We ran r2SCAN-D4//ωB97X-D3(BJ) on the gas-phase dissociative ionization e⁻ + Hf(NMe2)3(SMe) → Hf(NMe2)3⁺ + SMe + 2 e⁻ (remark: not checked against measurements) and found that its thermochemical reaction threshold ΔE(0 K) is 9.22 eV.
When the gas-phase dissociative electron attachment e⁻ + MgCp(SMe) → Mg(SMe)⁻ + Cp is calculated with CCSD(T)//ωB97X-D3(BJ) (remark: not checked against measurements), the thermochemical reaction threshold ΔE(0 K) is 2.22 eV.
We ran ωB97M-V//ωB97X-D3(BJ) on the gas-phase reaction Co(CO)(NO)(tetrahydrofuran) + e⁻ → Co(CO)(NO)⁻ + tetrahydrofuran⁺ + e⁻ (thf: tetrahydrofuran) (remark: not checked against measurements; spin-contaminated) and found that its thermochemical reaction threshold ΔE(0 K) is 8.74 eV.
We ran PBE0-D3(BJ)//ωB97X-D3(BJ) on H-atom loss on electron ionization of gaseous PH2(NiPr2) (products: PH(NiPr2)⁺ + H + 2 e⁻) (remark: not checked against measurements) and found that its thermochemical reaction threshold ΔE(0 K) is 9.39 eV.
When the gas-phase dissociative electron attachment e⁻ + Pt(MeCp)Me2(NH2) → PtMe2(NH2)⁻ + MeCp is calculated with ωB97M-V//ωB97X-D3(BJ) (remark: not checked against measurements), the thermochemical reaction threshold ΔE(0 K) is 0.51 eV.
When the gas-phase reaction e + VCl3(NiPr2) → VCl2(NiPr2) + Cl⁺ + 2e is calculated with r2SCAN-D4//ωB97X-D3(BJ) (remark: not checked against measurements), the thermochemical reaction threshold ΔE(0 K) is 16.72 eV.
We ran B2GP-PLYP-D3(BJ)//ωB97X-D3(BJ) on the gas-phase dissociative ionization e⁻ + Te(NEt2)(OH) → Te(OH) + NEt2⁺ (rearranged) + 2 e⁻ (remark: not checked against measurements) and found that its thermochemical reaction threshold ΔE(0 K) is 7.07 eV.
We ran ωB97M-V//ωB97X-D3(BJ) on the gas-phase dissociative electron attachment e⁻ + CoCp(CO)(thf) → Co(CO)(thf) + Cp⁻ (thf: tetrahydrofuran) (remark: not checked against measurements; a ground state's spin is unsure) and found that its thermochemical reaction threshold ΔE(0 K) is 1.27 eV.
When the gas-phase electron-impact dissociative ionization Rh(SiH3)(CO)3 + e⁻ → SiH3⁺ + Rh(CO)3 + 2e⁻ is calculated with CCSD(T)//ωB97X-D3(BJ) (remark: not checked against measurements), the thermochemical reaction threshold ΔE(0 K) is 11.02 eV.
We ran r2SCAN-D4//ωB97X-D3(BJ) on the gas-phase dissociative ionization e⁻ + Te(tBu)Cl → Te(tBu) + Cl⁺ + 2 e⁻ (remark: not checked against measurements) and found that its thermochemical reaction threshold ΔE(0 K) is 15.77 eV.
We ran ωB97M-V//ωB97X-D3(BJ) on the gas-phase dissociative ionization e⁻ + CrO2(NMe2)2 → CrO2(NMe2)⁺ + NMe2 + 2 e⁻ (remark: not checked against measurements; the double hybrid and the other functionals disagree; spin-contaminated) and found that its thermochemical reaction threshold ΔE(0 K) is 10.94 eV.
When the gas-phase dissociative electron attachment e⁻ + Nb(SiMe3)F4 → NbF4 + SiMe3⁻ is calculated with ωB97M-V//ωB97X-D3(BJ) (remark: not checked against measurements), the thermochemical reaction threshold ΔE(0 K) is 1.12 eV.
We ran CCSD(T)//ωB97X-D3(BJ) on the gas-phase ion-pair formation e⁻ + SiI(NMe2)2 → Si(NMe2)2⁺ + I⁻ + e⁻ (remark: not checked against measurements) and found that its thermochemical reaction threshold ΔE(0 K) is 5.98 eV.
When the gas-phase dissociative electron attachment e⁻ + AlCl2(NHtBu) → AlCl2⁻ + NHtBu is calculated with CCSD(T)//ωB97X-D3(BJ) (remark: not checked against measurements), the thermochemical reaction threshold ΔE(0 K) is 2.01 eV.
We ran PBE0-D3(BJ)//ωB97X-D3(BJ) on the gas-phase dissociative electron attachment e⁻ + MgCp(OSiMe3) → Mg(OSiMe3)⁻ + Cp (remark: not checked against measurements) and found that its thermochemical reaction threshold ΔE(0 K) is 2.07 eV.
When the gas-phase dissociative electron attachment e⁻ + MnCp(CO)(CNMe) → MnCp(CO) + CNMe⁻ (as loosely held pieces) (CNMe: methyl isocyanide) is calculated with r2SCAN-D4//ωB97X-D3(BJ) (remark: not checked against measurements; a ground state's spin is unsure), the thermochemical reaction threshold ΔE(0 K) is 1.75 eV.
We ran B2GP-PLYP-D3(BJ)//ωB97X-D3(BJ) on the gas-phase dissociative electron attachment e⁻ + SeMe(NiPr2) → Se(NiPr2)⁻ + CH3 (remark: not checked against measurements) and found that its thermochemical reaction threshold ΔE(0 K) is 0.79 eV.
We ran r2SCAN-D4//ωB97X-D3(BJ) on the gas-phase dissociative electron attachment e⁻ + Nb(O)Et3 → Nb(O)Et2⁻ (rearranged) + C2H5 (remark: not checked against measurements; a ground state's spin is unsure) and found that its thermochemical reaction threshold ΔE(0 K) is 1.97 eV.
When the gas-phase ion-pair formation e⁻ + TeH(NMe2) → TeH⁻ + NMe2⁺ (rearranged) + e⁻ is calculated with PBE0-D3(BJ)//ωB97X-D3(BJ) (remark: not checked against measurements), the thermochemical reaction threshold ΔE(0 K) is 5.49 eV.
When the gas-phase dissociative electron attachment e⁻ + NbCl4(NEtMe) → NbCl3(NEtMe) + Cl⁻ is calculated with ωB97M-V//ωB97X-D3(BJ) (remark: not checked against measurements), the thermochemical reaction threshold ΔE(0 K) is -0.65 eV.
We ran r2SCAN-D4//ωB97X-D3(BJ) on the gas-phase ion-pair formation e⁻ + Pd(OH)(hfac) → Pd(OH)⁺ + hfac⁻ + e⁻ (hfac: hexafluoroacetylacetonato) (remark: not checked against measurements) and found that its thermochemical reaction threshold ΔE(0 K) is 8.11 eV.
When the gas-phase dissociative electron attachment e⁻ + Cu(allyl)2 → Cu(allyl)⁻ + allyl is calculated with CCSD(T)//ωB97X-D3(BJ) (remark: not checked against measurements), the thermochemical reaction threshold ΔE(0 K) is 1.06 eV.
We ran r2SCAN-D4//ωB97X-D3(BJ) on the gas-phase dissociative electron attachment e⁻ + Y(OH)(OiPr)2 → Y(OiPr)2⁻ + OH (remark: not checked against measurements) and found that its thermochemical reaction threshold ΔE(0 K) is 4.44 eV.
When the gas-phase dissociative electron attachment e⁻ + CuCl(PF3) → Cu(PF3) + Cl⁻ is calculated with CCSD(T)//ωB97X-D3(BJ) (remark: not checked against measurements), the thermochemical reaction threshold ΔE(0 K) is 1.60 eV.
We ran r2SCAN-D4//ωB97X-D3(BJ) on the gas-phase dissociative electron attachment e⁻ + PdF(hfac) → Pd(hfac) + F⁻ (hfac: hexafluoroacetylacetonato) (remark: not checked against measurements) and found that its thermochemical reaction threshold ΔE(0 K) is 0.24 eV.
We ran PBE0-D3(BJ)//ωB97X-D3(BJ) on the gas-phase dissociative electron attachment e⁻ + Mg(NEtMe)2 → Mg(NEtMe) + NEtMe⁻ (remark: not checked against measurements) and found that its thermochemical reaction threshold ΔE(0 K) is 2.29 eV.
We ran CCSD(T)//ωB97X-D3(BJ) on the gas-phase dissociative electron attachment e⁻ + Al(CH2tBu)Cl2 → Al(CH2tBu)Cl⁻ + Cl (remark: not checked against measurements) and found that its thermochemical reaction threshold ΔE(0 K) is 3.44 eV.
We ran r2SCAN-D4//ωB97X-D3(BJ) on the gas-phase dissociative ionization e⁻ + La(NMe2)2(OH) → La(NMe2)2⁺ + OH + 2 e⁻ (remark: not checked against measurements) and found that its thermochemical reaction threshold ΔE(0 K) is 9.61 eV.
When the gas-phase dissociative electron attachment e⁻ + Hf(OMe)4(NMe3) → Hf(OMe)3(NMe3) + OCH3⁻ is calculated with B2GP-PLYP-D3(BJ)//ωB97X-D3(BJ) (remark: not checked against measurements), the thermochemical reaction threshold ΔE(0 K) is 3.75 eV.
We ran ωB97M-V//ωB97X-D3(BJ) on the gas-phase ion-pair formation e⁻ + P(NH2)(NHtBu)2 → P(NHtBu)2⁺ + NH2⁻ + e⁻ (remark: not checked against measurements) and found that its thermochemical reaction threshold ΔE(0 K) is 7.90 eV.
When the gas-phase dissociative electron attachment e⁻ + Mg(SiMe3)Cl → Mg(SiMe3) + Cl⁻ is calculated with PBE0-D3(BJ)//ωB97X-D3(BJ) (remark: not checked against measurements), the thermochemical reaction threshold ΔE(0 K) is 1.23 eV.
When the gas-phase dissociative electron attachment e⁻ + S(OH)(OtBu) → S(OH)⁻ + OtBu is calculated with ωB97M-V//ωB97X-D3(BJ) (remark: not checked against measurements), the thermochemical reaction threshold ΔE(0 K) is 1.25 eV.